Relaxed structures from a DFT study of interstitial Li in Al7BN8 (Cm)

They can include metastable forms and reference structures, such as a clean host or a free molecule. Learned potentials proposed many of the starting structures, and made any amorphous part.

A periodic cell (Al105B15LiN120, charge -1), relaxed in r2SCAN with forces of up to 0.11 eV/Å left:
241
Lattice="9.7746 -9.1373 5.2844 -9.7746 -9.1373 -5.2844 4.8652 -9.1373 -10.5552" pbc="T T T"
Al 0.044 -19.781 -13.15
Al -4.826 -16.735 -13.153
Al 0.044 -22.859 -13.15
N -1.869 -19.67 -13.09
N -1.877 -16.868 -13.08
Al 0.036 -16.75 -13.14
N 0.787 -21.32 -12.315
B -2.449 -18.258 -12.288
N 0.629 -18.267 -12.29
N -4.25 -15.215 -12.294
Al -2.406 -15.209 -12.261
N 0.813 -15.228 -12.287
N 2.926 -21.32 -10.705
N -1.919 -18.268 -10.689
N 2.987 -15.232 -10.687
N 3.089 -24.391 -10.562
Al -0.02 -18.269 -10.567
N 3.09 -18.25 -10.562
Al -4.891 -15.219 -10.569
Al 0.117 -21.32 -10.549
N -1.76 -15.212 -10.52
Al 0.121 -15.219 -10.527
N 3.116 -12.183 -10.524
Al 0.113 -12.183 -10.321
N -1.697 -12.182 -10.041
Al 2.475 -22.888 -9.676
N 5.376 -22.859 -9.711
N 0.594 -19.769 -9.654
Al 2.476 -19.752 -9.676
N 5.376 -19.782 -9.71
Al 2.474 -16.775 -9.653
N 5.48 -25.916 -9.647
N 0.594 -16.778 -9.638
N -4.276 -16.72 -9.643
Al -2.394 -16.718 -9.643
N 5.48 -16.724 -9.646
N -4.26 -13.731 -9.644
N 0.693 -13.749 -9.567
Al 2.54 -13.699 -9.621
N 5.48 -13.73 -9.637
Al 2.54 -10.667 -9.621
N 0.693 -10.617 -9.568
N 5.48 -10.636 -9.637
Al -2.374 -13.767 -9.512
B 6.961 -21.327 -8.03
Al 4.885 -22.883 -7.923
N 7.938 -22.784 -7.868
Al 0.075 -19.808 -7.871
Al 4.886 -19.758 -7.922
N 7.942 -19.85 -7.87
Al 4.949 -16.768 -7.868
Al 9.811 -16.752 -7.856
Al 0.061 -16.746 -7.857
Al -4.814 -13.696 -7.866
Al -4.814 -10.669 -7.866
N 2.991 -22.985 -7.821
N 2.992 -19.656 -7.821
N 3.03 -16.877 -7.813
N -1.853 -16.646 -7.792
N 7.898 -16.632 -7.795
N 7.906 -13.833 -7.805
Al 0.067 -13.742 -7.822
Al 4.963 -13.697 -7.849
N 3.054 -13.585 -7.779
N -6.73 -10.788 -7.811
N 3.054 -10.781 -7.78
Al 4.963 -10.669 -7.849
Al 0.068 -10.624 -7.823
N 3.03 -7.489 -7.813
N -1.851 -13.909 -7.689
N -1.85 -10.456 -7.689
N 5.634 -21.321 -7.139
N 0.663 -21.32 -7.005
Al 2.505 -21.32 -6.999
N 0.813 -18.276 -7.019
B 2.437 -18.278 -7.013
N 5.525 -18.288 -7.01
Al 7.37 -18.292 -6.977
N 10.589 -18.274 -7.002
N 0.66 -15.252 -6.971
N -4.075 -15.237 -7.009
B -2.428 -15.235 -6.959
Al 2.498 -15.24 -6.982
N 5.698 -15.237 -7.017
B 7.326 -15.244 -7.003
N 10.404 -15.236 -7.006
B -7.315 -12.183 -7.008
N -4.219 -12.182 -7.007
Al -2.375 -12.183 -6.98
N 0.815 -12.183 -7.01
B 2.459 -12.183 -6.989
N 5.546 -12.183 -6.992
Al 7.383 -12.182 -6.984
N -4.075 -9.128 -7.01
B -2.428 -9.13 -6.959
N 0.659 -9.114 -6.971
Al 2.498 -9.126 -6.982
N 5.698 -9.129 -7.018
N 10.326 -21.319 -6.893
Li 8.184 -21.311 -6.562
N 2.981 -18.28 -5.412
N 12.762 -18.271 -5.403
N -1.918 -15.26 -5.359
N 7.856 -15.233 -5.404
N -6.791 -12.183 -5.41
N 2.975 -12.183 -5.402
N -1.918 -9.106 -5.359
N 2.98 -6.085 -5.412
N 3.172 -21.32 -5.28
Al 5.08 -21.32 -5.302
Al 0.131 -18.284 -5.263
Al 4.885 -18.283 -5.285
Al -0.017 -15.248 -5.265
N 3.138 -15.24 -5.263
Al 5.012 -15.235 -5.258
Al 9.754 -15.233 -5.283
Al -4.888 -12.183 -5.292
Al 0.116 -12.183 -5.253
Al 4.878 -12.183 -5.279
N 8.016 -12.182 -5.259
N -6.649 -9.122 -5.263
Al -4.771 -9.12 -5.261
Al -0.018 -9.118 -5.265
N 3.137 -9.125 -5.263
Al 5.012 -9.13 -5.258
Al 0.13 -6.082 -5.263
N 8.015 -18.29 -5.236
Al 9.896 -18.283 -5.243
N -1.76 -12.183 -5.243
N 0.623 -19.831 -4.363
Al 2.512 -19.837 -4.38
N 5.514 -19.772 -4.36
Al -2.411 -16.813 -4.364
N 5.499 -16.782 -4.358
Al 7.381 -16.784 -4.358
N 0.62 -16.743 -4.363
Al 2.5 -16.729 -4.372
N 10.369 -16.725 -4.354
Al 12.248 -16.728 -4.369
N -4.283 -13.687 -4.372
Al -2.4 -13.683 -4.368
N 0.603 -13.738 -4.371
Al 2.485 -13.749 -4.389
N 5.499 -13.682 -4.367
Al 7.38 -13.675 -4.371
N 10.368 -13.733 -4.37
N -4.282 -10.679 -4.372
Al -2.4 -10.682 -4.368
N 5.499 -10.682 -4.367
Al 7.38 -10.689 -4.371
Al -7.276 -10.62 -4.378
N 0.603 -10.628 -4.371
Al 2.485 -10.616 -4.389
Al -7.28 -7.606 -4.385
N -4.295 -7.562 -4.364
Al -2.411 -7.552 -4.364
N 0.619 -7.623 -4.363
Al 2.499 -7.636 -4.372
N 0.623 -4.535 -4.363
Al 2.512 -4.529 -4.38
Al 7.401 -19.735 -4.228
Al 0.071 -16.777 -2.596
Al 9.835 -16.757 -2.572
Al 4.96 -16.734 -2.575
N 3.032 -13.844 -2.569
Al 0.064 -13.7 -2.592
Al 4.951 -13.712 -2.589
Al 9.85 -13.695 -2.587
Al 0.064 -10.665 -2.592
Al 4.951 -10.652 -2.589
N 3.032 -10.522 -2.569
Al 0.07 -7.588 -2.596
Al 4.96 -7.631 -2.575
Al -4.799 -4.571 -2.596
Al 0.071 -4.569 -2.586
N -1.847 -16.896 -2.531
N 7.922 -16.856 -2.507
N 3.044 -16.636 -2.532
N -1.856 -13.586 -2.528
N 7.936 -13.579 -2.53
N -1.856 -10.779 -2.528
N 7.936 -10.785 -2.531
N 3.044 -7.729 -2.533
N -1.847 -7.469 -2.531
N -1.855 -4.673 -2.519
N 3.044 -4.44 -2.527
N 0.811 -15.242 -1.77
Al 2.503 -12.182 -1.782
N 5.744 -12.182 -1.767
N 0.811 -9.123 -1.77
N 0.662 -18.284 -1.728
Al 2.505 -18.274 -1.712
Al -2.397 -15.243 -1.727
B 2.45 -15.224 -1.729
N 5.542 -15.215 -1.712
Al 7.385 -15.213 -1.699
N 10.587 -15.227 -1.735
B 12.211 -15.225 -1.729
B -2.448 -12.183 -1.732
N 0.655 -12.183 -1.743
B 7.354 -12.182 -1.744
Al 7.385 -9.151 -1.699
Al -2.396 -9.122 -1.727
B 2.45 -9.141 -1.728
N 5.542 -9.149 -1.712
B -2.424 -6.09 -1.719
N 0.662 -6.081 -1.728
Al 2.505 -6.091 -1.712
Al -2.427 -3.045 -1.683
N 0.827 -3.045 -1.739
N 2.953 -15.193 -0.151
N 2.953 -9.172 -0.151
N 3.224 -12.182 -0.139
N 7.886 -12.183 -0.131
Al 0.013 -18.273 -0.009
Al 0.103 -15.261 -0.024
Al 4.848 -15.191 0
N 8.03 -15.215 0.026
Al -0.045 -12.183 -0.032
Al 5.05 -12.182 -0.014
Al 9.777 -12.183 -0.008
Al 4.848 -9.174 0
N 8.031 -9.15 0.026
Al 0.104 -9.105 -0.024
Al 0.013 -6.093 -0.009
N 3.126 -6.106 0.022
Al 5.004 -6.109 0.024
Al 0.134 -3.046 0.016
N 5.531 -13.715 0.921
Al 7.396 -13.724 0.909
Al 2.413 -13.53 0.874
Al 2.413 -10.837 0.878
N 5.533 -10.651 0.92
Al 7.397 -10.641 0.908
N 5.479 -7.667 0.92
Al 2.495 -7.622 0.899
Al 2.499 -4.608 0.907
Al 4.978 -10.655 2.687
Al 9.846 -10.659 2.699
N 7.92 -10.555 2.765
B 7.351 -9.137 3.565

A periodic cell (Al42B6LiN48, charge -2, atomic moments summing to 0.5 μB), relaxed in r2SCAN with forces of up to 0.24 eV/Å left:
97
Lattice="9.7657 0 0.0055 4.8829 -9.1373 0.0027 -0.0177 0 -10.5579" pbc="T T T"
Al 9.831 -9.127 -10.471
Al 4.987 -6.095 -10.494
Al 9.752 -6.114 -10.516
N 12.889 -6.099 -10.456
Al 9.883 -3.067 -10.508
Al 4.911 -3.041 -10.52
N 8.006 -3.029 -10.519
N 3.08 -0.019 -10.5
Al 9.67 -0.014 -10.414
Al 7.361 -7.656 -9.596
N 5.504 -7.624 -9.625
N 10.354 -7.597 -9.574
Al 2.484 -4.61 -9.59
N 10.366 -4.611 -9.605
N 5.494 -4.549 -9.609
Al 7.374 -4.545 -9.622
Al 2.493 -1.522 -9.6
N 5.501 -1.533 -9.617
Al 7.421 -1.451 -9.559
N 10.401 -1.548 -9.629
Al 12.278 -7.651 -9.526
Al 4.832 -7.72 -7.868
Al 9.713 -1.463 -7.88
N 7.939 -7.782 -7.764
Al 9.861 -7.63 -7.796
N 3.011 -4.642 -7.76
Al 4.921 -4.63 -7.829
N 7.899 -4.563 -7.802
Al 9.804 -4.55 -7.83
Al 5 -1.546 -7.822
N 3.073 -1.407 -7.768
N 12.718 -7.291 -7.664
N 7.832 -1.903 -7.708
Al 7.484 -0.032 -7.146
N 5.504 -6.166 -6.988
Al 7.35 -6.163 -6.964
N 10.545 -6.054 -6.959
B 7.321 -3.176 -6.981
N 5.661 -3.125 -6.982
Al 2.474 -3.018 -6.954
N 10.397 -3.014 -7.005
N 0.887 -0.018 -6.981
B 2.484 -0.017 -6.985
N 5.598 -0.021 -6.981
B 12.191 -6.033 -6.94
N 7.85 -3.176 -5.452
N 3.051 -0.009 -5.374
Al 4.859 -6.12 -5.266
N 12.728 -6.067 -5.322
Al 9.75 -3.056 -5.285
Al 0.149 -0.034 -5.261
Al 4.943 -0.016 -5.27
N 8.033 -0.05 -5.282
N 7.995 -6.135 -5.225
Al 9.87 -6.09 -5.225
N 3.148 -3.075 -5.225
Al 5.015 -3.091 -5.231
Al 7.425 -1.623 -4.461
Al 12.255 -7.671 -4.393
Al 7.365 -7.627 -4.354
Al 2.579 -1.555 -4.376
N 10.501 -1.572 -4.419
N 5.485 -7.619 -4.336
N 10.371 -7.641 -4.327
N 5.491 -4.633 -4.317
Al 7.373 -4.643 -4.328
Al 2.483 -4.541 -4.304
N 10.357 -4.54 -4.315
N 5.533 -1.528 -4.334
N 8.22 -2.013 -2.854
Al 10.036 -1.721 -2.66
Al 4.97 -7.628 -2.556
Al 9.743 -7.564 -2.57
N 12.79 -7.678 -2.547
N 7.847 -7.541 -2.495
N 7.88 -4.838 -2.467
Al 4.961 -4.573 -2.54
Al 9.785 -4.577 -2.55
N 3.056 -4.462 -2.457
N 3.055 -1.649 -2.502
Al 4.989 -1.516 -2.549
Li 8.357 -0.4 -2.02
N 10.474 -9.046 -1.697
N 5.686 -6.116 -1.694
B 7.324 -6.135 -1.691
N 10.375 -6.074 -1.7
Al 7.419 -3.156 -1.709
N 10.681 -3.137 -1.673
N 5.571 -3.044 -1.696
N 0.558 -0.093 -1.707
Al 2.447 -0.045 -1.662
Al 12.224 -6.107 -1.617
B 2.5 -3.138 -1.646
B 11.867 -8.412 -1.375
N 12.678 -9.075 -0.252
N 7.869 -6.118 -0.092
N 3.033 -3.07 -0.081

A periodic cell (Al42B6LiN48, charge -2, atomic moments summing to 0.4 μB), relaxed in r2SCAN with forces of up to 0.23 eV/Å left:
97
Lattice="9.7657 0 0.0055 4.8829 -9.1373 0.0027 -0.0177 0 -10.5579" pbc="T T T"
Al 5.01 0 -10.55
Al 4.982 -6.087 -10.526
Al 9.756 -6.105 -10.543
N 12.873 -6.146 -10.504
Al 9.864 -3.065 -10.535
Al 4.876 -3.042 -10.544
N 7.992 -3.014 -10.499
N 5.49 -7.635 -9.651
Al 7.368 -7.641 -9.713
Al 2.5 -1.512 -9.704
N 10.384 -1.525 -9.66
Al 12.287 -7.686 -9.595
N 10.387 -7.6 -9.626
Al 2.476 -4.653 -9.628
N 10.359 -4.601 -9.605
N 5.484 -4.544 -9.618
Al 7.366 -4.512 -9.609
N 5.5 -1.539 -9.632
Al 7.399 -1.47 -9.603
N 7.927 -7.721 -7.874
Al 4.886 -7.632 -7.884
Al 9.862 -7.623 -7.852
N 3.038 -1.455 -7.868
Al 4.958 -1.52 -7.857
Al 9.737 -1.494 -7.92
N 3.048 -4.726 -7.799
Al 4.963 -4.611 -7.846
N 7.91 -4.481 -7.757
Al 9.822 -4.537 -7.826
N 12.756 -7.381 -7.714
N 7.866 -1.795 -7.722
B 7.398 -9.009 -7.103
Al 7.401 -0.015 -7.072
N 5.672 -9.13 -7.03
N 5.534 -6.131 -6.99
N 10.562 -6.064 -6.987
B 12.217 -6.083 -6.954
Al 2.562 -3.133 -7.034
N 5.67 -3.079 -6.992
B 7.33 -3.098 -6.958
N 10.447 -2.987 -6.988
N 5.541 -0.006 -6.986
Al 7.375 -6.134 -6.948
Li 1.675 -1.413 -6.128
N 7.851 -9.112 -5.636
N 12.745 -6.048 -5.367
N 7.862 -3.083 -5.364
N 12.872 -9.131 -5.284
Al 4.886 -6.094 -5.26
Al 4.958 -9.076 -5.231
Al 9.721 -9.132 -5.246
N 7.994 -6.145 -5.209
Al 9.866 -6.086 -5.233
N 3.089 -2.953 -5.243
Al 4.978 -3.044 -5.243
Al 9.752 -3.048 -5.247
N 10.38 -7.62 -4.359
Al 12.248 -7.631 -4.375
N 5.493 -1.516 -4.36
Al 7.365 -1.498 -4.383
N 10.433 -1.51 -4.389
Al 7.436 -7.736 -4.258
N 5.508 -7.577 -4.336
N 5.475 -4.588 -4.339
Al 7.364 -4.634 -4.327
Al 2.487 -4.487 -4.336
N 10.367 -4.536 -4.335
Al 2.648 -1.344 -4.136
N 12.819 -7.747 -2.551
Al 4.983 -7.613 -2.559
Al 9.757 -7.645 -2.59
Al 9.818 -4.601 -2.553
Al 4.938 -4.542 -2.553
Al 4.894 -1.495 -2.576
Al 9.88 -1.517 -2.585
N 7.949 -1.404 -2.566
N 7.908 -4.631 -2.492
N 3.029 -4.513 -2.498
N 7.878 -7.281 -2.398
N 3.01 -1.875 -2.359
Al 7.455 -9.126 -1.867
B 12.244 -9.133 -1.761
N 10.608 -9.135 -1.743
Al 12.259 -6.151 -1.688
N 10.417 -6.124 -1.71
N 5.683 -6.049 -1.705
B 7.346 -6.02 -1.678
B 2.466 -3.136 -1.664
N 10.569 -3.088 -1.715
N 5.542 -3.019 -1.709
Al 7.383 -2.996 -1.685
N 0.692 -0.002 -1.724
N 7.878 -0.006 -0.25
N 7.876 -6.038 -0.068
N 2.99 -3.125 -0.067
N 3.149 -0.004 -0.041
Al 9.765 -0.012 -0.002

A periodic cell (Al105B15LiN120, charge -2, atomic moments summing to 0.5 μB), relaxed in r2SCAN with forces of up to 0.13 eV/Å left:
241
Lattice="9.7746 -9.1373 5.2844 -9.7746 -9.1373 -5.2844 4.8652 -9.1373 -10.5552" pbc="T T T"
Al 0.047 -19.758 -13.133
N -1.867 -19.652 -13.086
N -1.869 -16.859 -13.081
Al -4.83 -16.727 -13.149
Al 0.047 -16.747 -13.136
Al 0.048 -13.692 -13.138
N 0.765 -21.263 -12.271
B -2.45 -18.266 -12.28
N 0.633 -18.247 -12.264
N -4.244 -15.216 -12.28
Al -2.402 -15.206 -12.264
N 0.804 -15.223 -12.293
N -1.924 -12.131 -10.781
N -1.929 -18.265 -10.696
N 2.986 -15.228 -10.677
N 3.122 -24.358 -10.591
N 2.944 -21.254 -10.612
Al -4.9 -15.222 -10.564
Al -0.023 -12.186 -10.556
Al 0.105 -21.293 -10.523
Al -0.028 -18.252 -10.549
N 3.11 -18.246 -10.517
N -1.77 -15.195 -10.526
Al 0.117 -15.211 -10.529
N 3.137 -12.187 -10.523
Al 2.486 -22.866 -9.684
Al -2.417 -16.715 -9.671
N -4.275 -13.721 -9.661
N 0.655 -13.676 -9.669
Al -2.382 -13.636 -9.695
N 5.482 -25.908 -9.637
N 5.474 -22.81 -9.641
N 5.476 -19.816 -9.643
N 0.576 -19.743 -9.614
Al 2.463 -19.727 -9.612
N 0.599 -16.759 -9.631
Al 2.477 -16.759 -9.629
N -4.3 -16.726 -9.644
N 5.485 -16.723 -9.625
Al 2.508 -13.679 -9.643
N 5.496 -13.725 -9.628
N 0.591 -10.688 -9.63
Al 2.481 -10.706 -9.627
N 5.503 -10.628 -9.642
N -1.698 -13.25 -8.063
Al 4.941 -22.842 -7.867
Al 4.942 -19.77 -7.865
Al 9.817 -19.819 -7.852
N -1.847 -16.789 -7.883
Al -4.823 -13.698 -7.896
Al 0.081 -13.619 -7.895
Al -4.821 -10.665 -7.857
Al 4.961 -10.664 -7.864
Al 0.08 -10.618 -7.857
N 3.024 -22.959 -7.812
N 7.907 -22.71 -7.819
N 7.899 -19.902 -7.83
Al 0.045 -19.787 -7.835
N 3.026 -19.644 -7.782
N 3.02 -16.85 -7.784
Al 0.055 -16.722 -7.847
Al 4.94 -16.747 -7.846
Al 9.857 -16.749 -7.831
N 7.92 -16.613 -7.79
N 7.936 -13.814 -7.796
Al 4.952 -13.687 -7.85
N 3.039 -13.573 -7.792
N -6.729 -10.781 -7.798
N 3.047 -10.772 -7.793
N -1.836 -10.329 -7.811
N 3.029 -7.467 -7.812
N 0.652 -21.307 -6.991
Al 2.493 -21.307 -6.987
N 5.684 -21.304 -7.03
B 7.331 -21.281 -7.02
N 10.413 -21.329 -6.988
N 0.816 -18.258 -6.999
B 2.442 -18.262 -6.978
N 5.535 -18.263 -6.991
Al 7.381 -18.26 -6.987
N 10.551 -18.317 -6.987
N -4.128 -15.308 -7.033
N 0.595 -15.177 -6.998
Al 2.447 -15.202 -6.967
N 5.706 -15.217 -7.009
B 7.345 -15.219 -6.995
N 10.451 -15.225 -7.002
B -7.309 -12.176 -6.994
N -4.188 -12.191 -7.003
B 2.459 -12.151 -6.977
N 5.549 -12.173 -6.994
Al 7.393 -12.171 -6.977
N 0.863 -12.13 -7.003
Al -2.337 -11.905 -7.027
N -4.069 -9.117 -7.022
B -2.419 -9.064 -7.023
N 0.662 -9.102 -6.995
Al 2.5 -9.118 -6.991
N 5.691 -9.126 -7.015
B -2.636 -15.997 -6.781
Li -2.69 -14.016 -6.611
N -1.946 -15.358 -5.577
N 2.989 -18.266 -5.388
N 7.877 -15.211 -5.405
N -6.761 -12.185 -5.404
N 2.999 -12.17 -5.393
N -1.91 -9.126 -5.397
N 2.974 -6.083 -5.4
N 3.133 -21.313 -5.257
Al 5.009 -21.306 -5.268
Al 4.884 -18.264 -5.269
N 8.011 -18.25 -5.258
N 12.737 -18.311 -5.341
N 3.127 -15.219 -5.253
Al 5.002 -15.22 -5.255
Al 9.788 -15.216 -5.297
Al -4.845 -12.201 -5.272
N -1.782 -12.236 -5.27
Al 0.109 -12.186 -5.267
Al 4.887 -12.178 -5.276
N -6.631 -9.126 -5.266
Al -4.751 -9.131 -5.263
Al -0.015 -9.125 -5.281
N 3.121 -9.133 -5.258
Al 4.998 -9.139 -5.26
Al 0.12 -6.079 -5.26
Al 0.112 -18.273 -5.239
Al 9.888 -18.273 -5.246
Al -0.079 -15.225 -5.229
N 8.003 -12.163 -5.239
N 0.621 -19.828 -4.352
Al 2.494 -19.819 -4.362
N 5.504 -19.769 -4.35
Al 7.389 -19.747 -4.379
N 5.505 -16.763 -4.355
Al 7.387 -16.755 -4.368
N 0.619 -16.736 -4.366
Al 2.479 -16.71 -4.36
N 10.38 -16.716 -4.36
Al 12.266 -16.709 -4.399
N -4.23 -13.712 -4.374
N 0.624 -13.7 -4.374
Al 2.483 -13.725 -4.363
N 5.503 -13.677 -4.354
Al 7.383 -13.667 -4.365
N 10.375 -13.716 -4.359
N -4.272 -10.682 -4.359
N 5.489 -10.679 -4.353
Al -7.258 -10.623 -4.38
N 0.588 -10.627 -4.367
Al 2.472 -10.63 -4.372
Al -7.278 -7.636 -4.375
N -4.269 -7.585 -4.356
Al -2.389 -7.579 -4.361
N 0.601 -7.626 -4.36
Al 2.477 -7.642 -4.377
N 0.612 -4.539 -4.353
Al 2.49 -4.528 -4.369
Al -2.362 -16.733 -4.277
Al -2.385 -10.717 -4.346
Al 7.369 -10.676 -4.341
Al -2.296 -13.84 -4.192
Al -0.02 -16.7 -2.605
Al 4.955 -16.728 -2.578
Al 9.846 -16.733 -2.583
Al -0.035 -13.759 -2.61
Al -4.762 -13.703 -2.579
Al 4.951 -13.72 -2.578
Al 9.845 -13.679 -2.581
Al 0.054 -10.68 -2.579
Al 4.921 -10.683 -2.582
Al 4.897 -7.685 -2.589
Al 0.072 -7.601 -2.578
Al 0.077 -4.571 -2.572
N 7.929 -16.807 -2.52
N 3.052 -16.62 -2.524
N 3.048 -13.83 -2.526
N 7.928 -13.57 -2.519
N 7.904 -10.812 -2.488
N -1.853 -10.696 -2.512
N 3.006 -10.55 -2.529
N 3.001 -7.753 -2.532
N -1.844 -7.464 -2.516
N -1.84 -4.705 -2.513
N 3.049 -4.446 -2.524
N -1.913 -13.336 -2.378
Al -2.301 -15.229 -1.877
Al 2.485 -18.252 -1.708
N 0.648 -18.246 -1.732
N 0.861 -15.226 -1.721
B 2.452 -15.226 -1.719
N 5.548 -15.222 -1.707
Al 7.386 -15.195 -1.695
N 10.593 -15.208 -1.731
B 12.222 -15.212 -1.727
N 0.628 -12.21 -1.733
Al 2.462 -12.204 -1.714
N 5.701 -12.197 -1.734
B 7.341 -12.18 -1.718
B -2.442 -12.103 -1.676
N 5.49 -9.189 -1.72
Al -2.389 -9.094 -1.693
N 0.809 -9.139 -1.733
B 2.432 -9.145 -1.719
B -2.418 -6.086 -1.725
N 0.667 -6.087 -1.715
Al 2.507 -6.095 -1.701
Al -2.386 -3.073 -1.689
N 0.841 -3.041 -1.73
Al 7.337 -9.179 -1.636
N 2.996 -15.225 -0.113
N 7.866 -12.19 -0.109
N 2.973 -9.134 -0.125
Al -0.006 -18.268 -0.012
Al 0.128 -15.222 0.004
Al 4.885 -15.226 0.008
N 8.019 -15.22 0.033
Al -0.024 -12.176 -0.013
N 3.129 -12.183 0.008
Al 5.009 -12.187 0.021
Al 9.763 -12.176 0.012
Al 0.121 -9.129 0.025
Al 4.883 -9.146 0.013
Al 0.015 -6.088 0.006
N 3.129 -6.09 0.028
Al 0.144 -3.039 0.025
N 8.024 -9.157 0.078
Al 5.001 -6.13 0.055
Al 2.489 -13.673 0.901
N 5.504 -13.73 0.927
Al 7.383 -13.732 0.928
Al 2.489 -10.688 0.892
N 5.496 -10.65 0.928
Al 7.381 -10.638 0.949
N 5.49 -7.664 0.947
Al 2.504 -7.582 0.924
Al 2.514 -4.595 0.922
Al 9.842 -10.638 2.709
N 7.934 -10.615 2.778
N 7.874 -7.953 2.869
B 7.346 -9.191 3.591
